Calculated properties

Within DFT-r2SCAN, Pd2ZrAl [R-3m] is found to have a reflectance (450 nm) of 38 %, a reflectance (550 nm) of 40 %, a reflectance (633 nm) of 42 % and a reflectance (650 nm) of 43 %.

Within DFT-r2SCAN, GaPtRh [Pnma, No. 62] is found to have a sizes of spin moments (with spin-orbit coupling, Rh) of 0.22 μB and a net spin moment (with spin-orbit coupling) of 0.27 μB per formula unit.

AgCuCl6 [P-1] was studied in DFT-HSE06, where its sizes of the largest moments within atomic spheres (Cu) equals 0.64 μB, its sizes of the largest moments within atomic spheres (Ag) equals 0.39 μB and its sizes of the largest moments within atomic spheres (Cl) equals 0.19 μB.

Within DFT-r2SCAN, MgAu4Al [C2/m] is found to have a permittivity at 633 nm (ε1) of -13 and a permittivity at 633 nm (ε2) of 9.7.